Simulation summary

With PBEsol+SOC, we obtain for monoclinic Co6CuAu (P2/m, No. 10) a N(E) within ~0.2 eV of EF of 1.077 states/eV per atom, a maximum atom-resolved spin moment of 1.685 μ_B and a highest atom-resolved orbital moment mL in absolute value of 0.087 μ_B.
With HSE06, we obtain for Ta8Cr (I4/mmm) a N(E) within ~0.2 eV of EF of 0.993 states/eV per atom.
Calculations on Nb2CSe2 (R-3m) (started as R-3m) with optB88-vdW yield a N(E) within ~0.2 eV of EF of 0.233 states/eV per atom and a total energy with respect to the P-3m1 structure of 1.79 meV per atom.
With WC, we obtain for Sr2Au6In (Fm-3m) (remark: doubtful) a N(E) within ~0.2 eV of EF of 0.251 states/eV per atom.
Calculations on CdScRhPt (F-43m) with vdW-DF-C09 yield a N(E) within ~0.2 eV of EF of 0.542 states/eV per atom and an average band velocity magnitude at EF of 3.892 10⁵ m/s.
Calculations on tetragonal CrNi2AuN (P4/mmm, No. 123) with PBEsol (remark: not the ground state; doubtful) yield a N(E) within ~0.2 eV of EF of 0.674 states/eV per atom.
With HSE06+D3(BJ), we obtain for CdI2-type ZrTe2 ([11-20]–[1-100] shear strain: +1.2%) a N(E) within ~0.2 eV of EF of 0.136 states/eV per atom.
Calculations on cubic HfPo (Fm-3m, No. 225) with HSE06 yield a N(E) within ~0.2 eV of EF of 0.900 states/eV per atom.
Calculations on monoclinic La4Rh2Cu3Au (Cm, No. 8) ((001)-plane biaxial strain: +1%) with r2SCAN yield a N(E) within ~0.2 eV of EF of 0.579 states/eV per atom.
Calculations on orthorhombic PbZnTe2 (Amm2, No. 38) with HSE06 yield a N(E) within ~0.2 eV of EF of 0.344 states/eV per atom.
Calculations on cubic BaVO3 (Pm-3m, No. 221) with revTPSS yield a N(E) within ~0.2 eV of EF of 0.372 states/eV per atom, a spin polarization near the Fermi level of 53.59 % and a maximum atom-resolved spin moment of 0.868 μ_B.
With r2SCAN, we obtain for Al5N2P2Sb (I-4m2) (remark: doubtful) a N(E) within ~0.2 eV of EF of 0.148 states/eV per atom.